Simulation summary

compound & symmetry & theory & bulk modulus [GPa] \\
\hline
SmOs4B4 & P42/n & r2SCAN & 274 \\
Ca2Pt4GaSi3 & P-4m2, no. 115 & r2SCAN & 134 \\
Y3RuPd2 & P4/mmm, no. 123 & r2SCAN & 102 \\
HfZrP2 & P63mc & r2SCAN & 147 \\